- W(110) (bare) against a-Si3N4 terminated by NH2 at 4.3 per nm² and NH at 4.3 per nm², initial uptake of tetrakis(dimethylamido)hafnium after the inhibitor hexafluoroacetylacetone (enol) (100 Pa; a full layer wherever it stays), precursor at 10 Pa: transition-state theory on rev-vdW-DF2//r2SCAN+rVV10 (no better than guessing on published processes) (remark: this method missed its lab check on sticking probabilities; first steps on ideal surfaces, not a film's selectivity; one patch of a glass that a learned potential made; the slab has a lower form; this approach missed its lab check on selectivity; uptake on Si3N4 may be too low; uptake on W(110) is rough) log10 of the uptake rate ratio of W(110) to Si3N4 at 150 °C 24.6, log10 of the uptake rate ratio of W(110) to Si3N4 at 250 °C 19.9, log10 of the uptake rate ratio of W(110) to Si3N4 at 350 °C 16.7